Computed values

When single Mg atom on freestanding 1H-MoTe2 monolayer with one Te vacancy in the top Te layer (as-landed position, atom supplied from below) is calculated with r2SCAN+rVV10, the QB(Mg) is 0.97 e, the μ_Mg (Hirshfeld) is 0.65 Bohr magnetons, the net spin moment is 0 Bohr magnetons and the minimum Mg–Te distance is 2.90 Å.
We ran LAK on r2SCAN geometries on a Ga atom (bonded to 4 O; 3.43 Å from the defect) at interstitial H (charge +1; as a hydroxyl; nearest metals Ga at 2.5 Å, Ga at 2.6 Å, In at 2.7 Å, In at 3.0 Å and In at 3.0 Å) in non-crystalline In-Ga oxide of metal composition In:Ga = 1:1 (remark: such values missed their lab check; a learned potential made the glass) and found that its ⁷¹Ga QCC (C_Q) is 16.2 MHz.
We ran vdW-DF2 on H2S on NH-terminated TiN(111), with 1 ML NH in the next-layer N sites (molecular adsorption, coverage 1.08 nm⁻²) (remark: not checked against measurements; an idealized termination) and found that its adsorbate binding energy Eb (more negative = stronger binding) is -0.21 eV.
We ran one-shot HSE06 on r2SCAN+rVV10 orbitals and geometries on a freestanding Hf0.5Zr0.5O2 membrane with (111) faces and 2 cation layers, derived from the monoclinic P21/c polymorph (Hf and Zr on alternating planes, each surface covered with 4 H2O per 49 Å² cell) (remark: not checked against measurements; sensitive to the arrangement of H) and found that its ionisation energy minus that of the adsorbate-free film (taken from the bulk valence band edge, mean of both sides) is -0.84 eV.
When (ethylcyclopentadienyl)(pyrrolyl)ruthenium adsorbed on a full inhibitor layer of bis(dimethylamino)dimethylsilane (bound by SiMe2(NMe2)2 → SiC6H17N2* + ½ H2; 1.9 per nm²), less one molecule per cell, on bare Ru(0001) surface (1.57 nm² supercell) is calculated with optB88-vdW//r2SCAN+rVV10 (remark: not checked against measurements), the E_ads of the molecule (negative = bound) is -1.57 eV.
We ran r2SCAN on r2SCAN+rVV10 geometries on a Cl atom (bonded to Mo, and to 2 Co of the surface; one of 2 alike) of intact adsorbed MoCl5 on pristine Co(0001) (at a coverage of 1.19/nm²) (remark: at best metastable, as a reacted form is lower) and found that its ground-state QTAIM charge of Cl is -0.55 e, its Bader charge on core-ionised Cl, counting the hole's positive charge is -0.04 e, its gain in QTAIM electron population of the adsorbate due to the core hole (exaggerates the charge transfer) is 0.64 and its peak-to-peak variation of the initial-state chlorine 2p3/2 shift among like atoms is 0.06 eV.
We ran r2SCAN+rVV10 on rock salt GaN (unstrained) (remark: this method missed its lab check) and found that its E − Ewz is 891.3 meV per formula unit.
When (Zn, Sn)-codoped w-GaN with Zn on 8.33% and Sn on 8.33% of cation sites (no applied stress, one SQS realization with cell contents Ga40Zn4Sn4N48) is calculated with LDA (remark: the same calculation in r2SCAN+rVV10 missed its lab check), the in-plane optical dielectric constant (perpendicular to c) is 6.10 and the extraordinary component of the high-frequency dielectric tensor, E ∥ c is 6.37.
We ran RPBE ΔSCF on r2SCAN+rVV10 geometries on a surface Si atom (bonded to 4 Ni and Si, and to Cl of the adsorbate; 0.1 Å above the adsorbate-free surface's top heavy atom) beside reacted GaCl3 (split into Cl2Ga (on Ni and Si) and Cl (on Si)) on clean NiSi(010) surface (indexed in Pnma with b as the shortest axis) (at a coverage of 0.89/nm²) (remark: its lab check passed, but had no case like this; the thin slab distorts; the surface is metastable, as it has a lower form; other products may be lower) and found that its Si 2p3/2 core-level binding energy relative to EF (calibrated against one experimental peak) is 99.84 eV and its Si 2p3/2 binding energy shift relative to the substrate peak is 0.16 eV.
When the ZrCl2(NH2) + Cl⁻ channel of DEA to gaseous ZrCl3(NH2) is calculated with ωB97M-V//ωB97X-D3(BJ) (remark: not checked against measurements), the thermodynamic energy threshold E_thr at 0 K is 1.36 eV.
We ran rev-vdW-DF2 on the Ni-terminated (100) surface of δ-phase Ni2Si with adsorbed Cl atoms (lattice axes b < a < c) (surface cell area 1.05 nm²) (remark: the surface itself rearranges; a forced packing, past saturation) and found that its φ (coverage 13.4 nm⁻²) is 6.58 eV and its mean Bader charge per adsorbate at 13.4 per nm² is -0.48 e.
We ran r2SCAN+rVV10 on the added Al atom (originally bonded to 5 F) carrying 1 acac (the surface has 1 F fewer) on α-AlF3(01-12) plus one AlF3 unit (1.92 nm² surface cell) (remark: a state may be metastable) and found that its Bader charge q of the aluminum atom is 2.63 e, its Q_Bader(ligands, total) is -0.80 e, its displacement of the Al atom away from the surface is -0.20 Å, its length of the shortest bond between Al and a surface atom is 1.84 Å and its CN of Al to the surface (remaining bonds, excluding ligands) is 4.
We ran rev-vdW-DF2//r2SCAN+rVV10 on the removal of one surface atom as AlF(g) on initially bare Al(110), after adsorbing 1.1 F per nm² (0.90 nm² cell) (remark: not checked against measurements; an upper bound) and found that its minimum removal energy over the sites sampled, any ligands coming from the surface is 1.82 eV.
We ran HSE06 on r2SCAN geometries on an O atom (bonded to 1 In, 1 Ga and 2 Zn; to 1 In, 1 Ga and 1 Zn without the defect; 2.59 Å from the defect) at interstitial H (charge -1; as H on metal; nearest metals Zn at 1.8 Å, In at 1.9 Å, Zn at 2.5 Å, In at 3.4 Å and Zn at 3.5 Å) in melt-quenched amorphous InGaZnO4 (quench rate 3 K/ps) (remark: such values missed their lab check; a learned potential made the glass; usually not the lowest form at this charge; includes a lasting rearrangement of the glass) and found that its ¹⁷O quadrupole coupling constant (C_Q) is 4.37 MHz.
We ran detailed balance with unit sticking on RPBE//rev-vdW-DF2 on AlH(CH3)Br adsorbed on Al-terminated γ-TiAl(110) (remark: the same calculation in rev-vdW-DF2 missed its lab check on binding energies; some starts fell apart, so it may be short-lived) and found that its log10 of the rate constant for desorption in s⁻¹ at 200 °C is 5.5, its log10 of the rate constant for desorption in s⁻¹ at 300 °C is 7.5 and its log10 of the rate constant for desorption in s⁻¹ at 400 °C is 9.0.
We ran r²SCAN on Co migration by the interstitial mechanism in TaC (Fm-3m) and found that its net Bader charge of the Co atom in the transition state is -0.17 e, its m_Co at the TS is 0.0 Bohr magnetons, its relaxation volume at the saddle point is 17.0 Å^3, its shortest Co–C separation in the transition-state geometry is 1.82 Å and its shortest Co–Ta separation in the transition-state geometry is 2.03 Å.